{"compound": "Gd in place of Hf at the head-to-tail 90° domain wall on (011) in polar orthorhombic (Pca21) HfO2", "system": "a twin that exchanges b and c, by the operation (a,c,b), charge -1, defect at (0, 0, 0) of the non-polar parent's cell, one defect per 74 Å² of wall, wall moving with oxygen staying in its cation tetrahedron", "method": "r²SCAN+rVV10", "remark": "not checked against measurements; the periodic cell distorts the wall's potential step; the wall slides freely from some places; uncorrected for its images' field, which can attract the wall", "overall activation energy for the domain wall to cross the defect, easier direction [eV]": 0.279, "E_a for domain-wall motion past the defect (overall, hard direction) [eV]": 0.328}
{"compound": "fluorinated wurtzite ZnO(10-10), with 11.9 F per nm²", "system": "ligand transfer F* + Si(CH3)3(NMe2) → NMe2* + SiF(CH3)3, which hands NMe2 to a top Zn atom (originally bonded to 4 F and 1 O), 1.34 nm² cell", "method": "RPBE//r²SCAN+rVV10", "remark": "not checked against measurements; its electronic state is in doubt; the path was followed in a higher electronic state; the surface is metastable, as it has a lower form", "E(adsorbed products) − E(separated reactants) [eV]": 0.69}
{"compound": "α-cristobalite SiO2(101) with single silanols (one OH per surface Si) at 4.9 per nm²", "system": "reaction O-H* + Si(nPr)(OMe)3 → O-Si(OMe)3* + C3H8 (first ligand exchange), cell cross-section 1.63 nm² parallel to the surface", "method": "transition-state theory on rev-vdW-DF2//r²SCAN+rVV10", "remark": "r2SCAN+rVV10 missed its lab check on barriers; a higher saddle may lie on the way", "log k (base 10, s⁻¹) referenced to the adsorbed state, T = 100 °C": -13.6, "log k (base 10, s⁻¹) referenced to the adsorbed state, T = 200 °C": -8.2, "log k (base 10, s⁻¹) referenced to the adsorbed state, T = 300 °C": -4.6, "log k (base 10, s⁻¹) referenced to the adsorbed state, T = 400 °C": -2.2}
{"compound": "a free-standing (001) film of 12 cation layers cut from polar orthorhombic (Pca21) HfO2", "system": "polar axis c, 1×2 cell, with 1 × (O²⁻ added on the positive face and O²⁻ taken off on the negative face) per 52 Å² cell", "method": "LDA on r²SCAN+rVV10 geometries", "remark": "not checked against measurements; rough, as the bare film leaves this phase", "E(film with charges on its faces) − E(bare film), per charge pair [eV]": 1.195}
{"compound": "WAl5", "space_group": "P6322", "system": "(10-11) surface, outer planes as cut: Al/Al/Al/Al at depths of 0.0/0.3/0.6/1.0 Å, number 3 by rising energy of 3 such terminations, which differ deeper down", "method": "rev-vdW-DF2", "remark": "not checked against measurements", "workfunction [eV]": 4.35}
{"compound": "one hydrogen atom at an oxygen vacancy site in a-InGaZnO4 (cooling rate of 270 K/ps)", "system": "H attached to both Zn (1.65 Å) and Ga (1.70 Å), 2.43 Å from the closest O, charge state q = 0", "method": "r2SCAN meta-GGA", "remark": "a learned potential made the glass", "Bader charge of the hydrogen atom [e]": -0.43}
{"compound": "the gas-phase reaction Ni(MeCp)(allyl) → Ni(MeCp) + allyl", "method": "a collision-limit estimate on ωB97M-V//PBE0-D3(BJ)", "remark": "not checked against measurements; unsure, as CCSD(T) disagrees", "log10 k_∞ (s⁻¹), upper bound, 200 °C": -11.7, "log10 k_∞ (s⁻¹), upper bound, 300 °C": -6.2, "log10 k_∞ (s⁻¹), upper bound, 400 °C": -2.3}
{"compound": "Si dangling bond (three Si back-bonds) near the interface of SiO2 on Si0.75Ge0.25(001) coherently strained to Si", "system": "0.8 Å into the Si0.75Ge0.25 from interface 2, total charge 0, reaction: Si• + H2O → Si-OH + H", "method": "r²SCAN+rVV10 + transition-state theory with a kT/h prefactor", "remark": "one path at one site in one model; the bonds that change differ from those named; the released atom ends up bonded, not free; not checked against measurements", "decadic logarithm of the ZPVE-corrected rate constant of the reverse reaction in s⁻¹ at 125 °C": 2.1, "decadic logarithm of the ZPVE-corrected rate constant of the reverse reaction in s⁻¹ at 400 °C": 6.7}
{"compound": "clean copper (111) surface", "system": "reaction HfCl4 → HfCl3* + Cl* at a full inhibitor layer of ethanol (bound by EtOH → C2H5O* + ½ H2; 4.7 per nm²), cell footprint 1.48 nm²", "method": "r²SCAN+rVV10", "remark": "includes a rearrangement of the surface; the inhibitors move aside, over an unknown barrier", "q_Bader of the reacting Cu atom at the transition state [e]": 0.13, "q_Bader of the reacting Hf atom at the transition state [e]": 2.54, "q_Bader of the reacting Cl atom at the transition state [e]": -0.60}
{"compound": "Ru substituting for Al at the asymmetric 52.2° grain boundary (3 -4 0)/(2 -11 10) (Σ75) in CsCl-type RuAl", "system": "lowest arrangement found, 3.0 antisite atoms per nm²", "method": "r²SCAN + Landauer transport", "remark": "this method missed its lab check on pure metals' clean boundaries; without spin, though a magnetic state lies lower", "resistance-area product [fΩ m²]": 1.58, "mean electron reflection probability for incidence from the (3 -4 0) grain [%]": 68.2, "mean electron reflection probability for incidence from the (2 -11 10) grain [%]": 68.3, "Landauer conductance per unit cross-sectional area [×10¹⁵ S/m²]": 0.4313}
{"compound": "sublimation In2(C2H6NO)2(Me)4(s) → In2(C2H6NO)2(Me)4(g) (C2H6NO has SMILES CN(C)[O-])", "system": "molecular crystal, space group P21/c, Z = 2 in the primitive cell, hypothetical structure based on the Ga analogue", "method": "rev-vdW-DF2", "remark": "this method missed its lab check on differences between like compounds; the real compound may be bridged, and far less volatile; this functional's sublimation energies depend on the pseudopotentials", "electronic energy change on sublimation (no vibrational terms) [kJ mol⁻¹]": 108.5, "solid-to-gas enthalpy change at 298 K [kJ mol⁻¹]": 103.6, "E(unrelaxed isolated molecule) − E(crystal per molecule) [kJ mol⁻¹]": 112.4, "energy change on relaxing an isolated molecule from its crystal geometry [kJ mol⁻¹]": -3.9}
{"compound": "gaseous IrH(CO)⁻", "system": "doublet, anion of: carbonylhydridoiridium", "method": "ωB97X-D3(BJ)", "vibrational zero-point energy [eV]": 0.384, "lowest normal-mode frequency (harmonic) [cm^-1]": 257, "highest harmonic vibrational frequency [cm^-1]": 1981}
{"compound": "hexagonal GaN", "system": "V_{Ga}-mediated La_{Ga} diffusion, path: the lowest for long-range travel within one plane, charge -3", "method": "DFT (PBEsol)", "remark": "a rival form or path lies close; not checked against measurements", "lowest principal value of the elastic dipole difference, saddle point minus orientation-averaged ground state (positive = expansive) [eV]": -4.6, "ΔP_2 (ΔP_1 ≤ ΔP_2 ≤ ΔP_3), principal values of the saddle-point elastic dipole minus the orientation-averaged ground-state dipole, positive = expansive [eV]": 1.0, "maximum eigenvalue of the elastic dipole difference P_saddle − ⟨P_gs⟩, with ⟨ ⟩ the average over orientations (positive = expansive) [eV]": 11.7}
{"compound": "the gas-phase dissociative ionization e⁻ + Si(O)H2 → Si(O)H + H⁺ + 2 e⁻", "method": "B2GP-PLYP-D3(BJ)//ωB97X-D3(BJ)", "remark": "not checked against measurements", "thermodynamic threshold (T = 0 K) [eV]": 17.01}
{"compound": "surface reaction AlH3Cl_ads → AlH3_ads + Cl_ads on single-crystal Mo(110)", "method": "r²SCAN+rVV10//rev-vdW-DF2", "remark": "this method puts whole depositions too far uphill; a bond is so stretched that an adsorbate may be little more than its pieces", "ΔE_r (each adsorbed species calculated separately) [eV]": -0.49}
{"compound": "polar orthorhombic (Pca21) ZrO2 with Mg on 3.12% of the cation sites and Mo on 3.12% of the cation sites", "system": "stress-free, one quasi-random Zr30MgMoO64 cell, single domain, axis 1 the long one and 3 along the polarization as counted from fluorite", "method": "HSE06 hybrid DFT", "remark": "not checked against measurements", "piezoelectric stress constant e33 [C/m²]": -1.78, "piezoelectric stress constant e31 [C/m²]": -2.91, "piezoelectric stress constant e32 [C/m²]": -2.09, "piezoelectric stress constant e15 [C/m²]": -0.49, "piezoelectric stress constant e24 [C/m²]": 0.52}
{"compound": "Ga-O bond cleavage by H3PO4 in aqueous solution in Ga(OH)2(H2O)-OIn(OH)2(H2O) (a cluster model for In, Ga, Zn or Sn oxides such as IGZO or ITO)", "system": "3 additional explicit waters, etchant concentration 1 mol/L, via initial coordination of the entering group to the metal", "method": "ωB97M-V/C-PCM//B3LYP-D4", "remark": "this method missed its lab check; the metal has fewer neighbors than in many solids, so may react far more easily than its film; the metal may hold too few waters; ωB97M-V's barriers on metals are below measured ones; forms with a further bridge, which can be much lower, were left out", "effective activation Gibbs energy at 25 °C (maximum rise above the lowest preceding minimum, reactants included) [kJ mol⁻¹]": 36.0, "log10 of the Eyring rate constant per bond (s⁻¹) at 25 °C and 1 M etchant": 6.5}
{"compound": "reaction Ru(Me-amd)2* → Ru(Me-amd)* + Me-amd* on Ru(10-11)", "system": "Me-amd: N,N'-dimethylacetamidinate", "method": "optB88-vdW//rev-vdW-DF2", "remark": "this method puts whole depositions too far uphill", "ΔE_r (each adsorbed species calculated separately) [eV]": 0.04}
{"compound": "neutral Ni atom interacting with a neutral Xe atom in vacuum", "system": "lowest-energy state found, separate α and β spatial orbitals", "method": "scalar-relativistic r²SCAN", "expectation value of the total spin-squared operator S² at r = 0.3 Å": 2.01, "expectation value of the total spin-squared operator S² at r = 0.35 Å": 2.00, "expectation value of the total spin-squared operator S² at r = 0.4 Å": 1.00, "expectation value of the total spin-squared operator S² at r = 0.45 Å": 2.01, "expectation value of the total spin-squared operator S² at r = 0.5 Å": 2.01, "expectation value of the total spin-squared operator S² at r = 0.6 Å": 2.01}
{"compound": "adsorbed O adatom on a free-standing single puckered layer of GeS", "method": "dielectric-dependent range-separated hybrid r²SCAN", "remark": "the same atoms are lower as another defect; one charge is never the lowest in HSE06 (negative U); such values missed their lab check", "charge-state transition level (0/−) referenced to the VBM [eV]": 2.83, "charge-state transition level (0/−) under the CBM [eV]": 0.63, "vacuum-referenced (0/-1) charge transition level [eV]": -3.31}
{"compound": "amorphous Al2O3 with 7.2 OH per nm²", "system": "C atom (in C12H33HfN4; bonded to 3 H and C; 1.1 Å above the adsorbate-free surface's top heavy atom) of reacted Hf(NEtMe)4 (turned into C12H33HfN4 (with H from the slab, on O)), coverage 0.45 per nm²", "method": "HSE06 ΔSCF on r²SCAN+rVV10 geometries", "remark": "its lab check passed, but had no case like this; one small patch, and a learned potential made the glass; the surface is metastable, as it has a lower form; other products may be lower", "binding energy E_b of the carbon 1s level with respect to the vacuum level of the surface without adsorbates (calibrated to one measured line) [eV]": 290.48}
{"compound": "lutetium- and fluorine-doped TiO2 anatase (1 Lu in place of titanium and 1 F in place of oxygen in 8 formula units)", "system": "lowest arrangement found, stress-free, space group Cmm2, the ideal anatase cell's axes a ≤ b", "method": "PBEsol on r²SCAN+rVV10 geometries", "remark": "this method missed its lab check", "ε_∞ along a": 5.79, "optical dielectric constant along the b axis": 6.23, "high-frequency dielectric constant along c": 5.65}
{"compound": "clean tungsten (110) surface", "system": "reaction MoF6 → MoF5* + F* at a full inhibitor layer of pyridine (bound by pyridine → C5H4N* + ½ H2; 4.7 per nm²), cell footprint 1.48 nm²", "method": "r²SCAN+rVV10", "remark": "not checked against measurements; from a constrained structure, not a true saddle; other bonds change too; the inhibitors move aside, over an unknown barrier; the top may be a constrained point on the way into the layer", "apparent activation energy relative to the separated reactants [eV]": -0.80, "increase in TS energy caused by the inhibitor, relative to the uninhibited surface, each at its best site [eV]": 2.44}
{"compound": "gaseous TeCl(SH)⁺", "system": "doublet, cation of: chloro(sulfanyl)tellurium", "method": "ωB97X-D3(BJ)", "Te Hirshfeld charge [e]": 0.68, "Cl Hirshfeld charge [e]": 0.07, "Hirshfeld charge q(SH) [e]": 0.25, "Hirshfeld N_α − N_β for the Te atom": 0.66, "Hirshfeld N_α − N_β for the Cl atom": 0.09, "Hirshfeld spin population on the sulfanyl ligand": 0.25}
{"compound": "an isolated pair of neutral Co and Pd atoms", "system": "lowest electronic state found, head-on collision, by centre-of-mass energy", "method": "scalar-relativistic r²SCAN", "remark": "not checked against measurements; r2SCAN's free Co atom has a configuration that isn't the lowest in CCSD(T)", "classical turning point at 1 eV [angstrom]": 1.727, "classical turning point at 3 eV [angstrom]": 1.648, "classical turning point at 10 eV [angstrom]": 1.484, "classical turning point at 30 eV [angstrom]": 1.281, "classical turning point at 100 eV [angstrom]": 1.036, "classical turning point at 300 eV [angstrom]": 0.813}
{"compound": "wurtzite GaN with 8.33% Lu on the cation sublattice", "system": "(0001) film, -2% epitaxial strain, one Ga44Lu4N48 SQS supercell", "method": "DFT (PBEsol)", "remark": "the same calculation in r2SCAN+rVV10 missed its lab check", "ε_∞,⊥": 5.87, "high-frequency dielectric constant parallel to the c axis": 6.19}
{"compound": "zinc-blende SiGe", "space_group": "F-43m", "system": "Ga on Si's site next to Sb on Si's site, an ordered alloy, charge 0, atom: Ge with 2 Si at 2.38 Å, 1 Ga at 2.41 Å and 1 Sb at 2.61 Å, 2.4 Å from the defect", "method": "HSE06 ΔSCF on r²SCAN geometries", "remark": "such values missed their lab check; one k-point can split like atoms by about 0.3 eV", "Ge 2p BE shift vs. pristine crystal [eV]": -0.08}
{"compound": "extra Li atom in H-free amorphous silicon oxycarbide with 9% C", "system": "q = +1, midgap Fermi level, mean over the most stable site in each supercell", "method": "HSE06 on r²SCAN geometries", "remark": "not checked against measurements; the glass is a bond-switching model", "solution energy relative to a free Li atom [eV]": -3.36}
{"compound": "amorphous TiO2 with 4.1 OH per 100 Å² of surface", "system": "reaction O-[C3H9Si]* + MoCl5 → O-MoCl4* + [C3H9Si]Cl at a full inhibitor layer of (dimethylamino)trimethylsilane (bound by SiMe3(NMe2) + H* → SiC3H9* + C2H7N; 3.4 per nm²), less one molecule per cell,, supercell area 1.46 nm², p_gas = 10 Pa", "method": "transition-state theory on optB88-vdW//r²SCAN+rVV10", "remark": "not checked against measurements; from a constrained structure, not a true saddle; one patch of a glass that a learned potential made; the true top may be higher; with estimated vibrations", "Arrhenius activation energy of the reaction from the adsorbed state at 400 °C [eV]": 0.22, "log10 of the surface reaction rate constant relative to the adsorbed state, k in s⁻¹, T = 400 °C": 11.5, "common logarithm of the rate coefficient for the reverse process (per second) at 400 °C": 9.9, "log10 of the reactive sticking coefficient at 400 °C": -0.3}
{"compound": "interstitial Al in amorphous TiSi", "system": "relaxed from the largest voids, site-averaged", "method": "r2SCAN meta-GGA", "remark": "a learned potential made the glass", "Bader charge of Al at the saddle point of the lowest-barrier hop [e]": 0.94, "atoms-in-molecules (AIM) volume of Al at the saddle of the easiest diffusion jump [Å3]": 11.0, "magnetic moment of Al at the saddle point of the lowest-barrier hop [μ_B]": 0.0, "d_min(Al–X), X = any atom, at the lowest-energy-barrier saddle point [angstrom]": 2.40}
{"compound": "Mg on Ga's site in free-standing monolayer GaSe", "method": "HSE06 hybrid DFT", "remark": "such sites, shapes and spins missed their lab check", "total spin magnetization for charge state -1 [μ_B]": 0.0, "nearest-neighbor Mg–Se distance in charge state -1 [angstrom]": 2.56, "atomic charge of Mg by Bader partitioning, total charge -1 [e]": 1.58}
{"compound": "polar orthorhombic (Pca21) ZrO2 with Ce on 6.25% of the cation sites", "system": "stress-free, one quasi-random Zr30Ce2O64 cell", "method": "r2SCAN meta-GGA", "remark": "not checked against measurements", "K_VRH [GPa]": 202, "VRH shear modulus [GPa]": 102}